Calculated properties

Calculations on orthorhombic VCu2KS4 in No. 40 with r²SCAN, on the structure from r²SCAN yield an optical relative permittivity at the r²SCAN level of 5.59.